DFT results

Calculations on ZnAl2O4 (space group Cmcm) with PBEsol yield an average electron effective mass of 0.33 m_e.
Calculations on ordered CuGaS0.5Se1.5 (space group C2) with r2SCAN yield an average electron effective mass of 0.10 m_e.
With WC, we obtain for BeMg2P2 (space group P3m1) (remark: doubtful: the result may owe much to the strain of another method's geometry) an average electron effective mass of 0.53 m_e.
Calculations on Zn3MgCd2Se6 (space group P1) with MVS yield an average electron effective mass of 0.18 m_e.
With OFR2, we obtain for LiGeP (space group R3m) an average electron effective mass of 0.31 m_e.
With optB86b-vdW, we obtain for PbAgCl3 (space group Pm) an average electron effective mass of 0.84 m_e.
Calculations on Sc2Se3 (scandium(III) selenide) (space group R-3) with PBEsol yield an average electron effective mass of 0.95 m_e.
Calculations on SrCaBr4 (space group Cmmm) with PBEsol yield an average electron effective mass of 0.39 m_e.
Calculations on AlSbSiSe (space group P3m1) with rev-vdW-DF2 (remark: doubtful: two programs disagree under rev-vdW-DF2) yield an average electron effective mass of 0.16 m_e.
With r2SCAN, we obtain for NiZrF6 (space group R-3) (remark: doubtful) an average electron effective mass of 1.79 m_e.
With r2SCAN-L, we obtain for Mg2HgBeS4 (space group R3m) an average electron effective mass of 0.28 m_e.
Calculations on ordered CdSiAs0.5P1.5 (space group C2) with PBEsol yield an average electron effective mass of 0.34 m_e.
With HSE06, we obtain for ordered CsCd0.5Mg0.5IBr2 (space group I4/mmm) an average electron effective mass of 0.23 m_e.
Calculations on KRb3Cl4F4 (space group Amm2) with r2SCAN yield an average electron effective mass of 1.78 m_e.
With PBEsol, we obtain for half-Heusler IrZrSb an average electron effective mass of 0.40 m_e.
With r2SCAN, we obtain for InB4N5 (space group Imm2) an average electron effective mass of 0.51 m_e.